Calculated properties

With N12, we obtain for Ta2TiWCo8 (P-4m2) (at 8 GPa) a reflectance at 589 nm of 60.79 %, a refractive index at 589 nm of 2.957, a 589 nm extinction coefficient of 3.809, a refractive index at 193 nm of 0.976 and a 193 nm extinction coefficient of 2.483. Calculations on Ti2Co3NiSiGe3 (P1) with DFT (r2SCAN) yield a volume per atom of 13.4 Å³ per atom.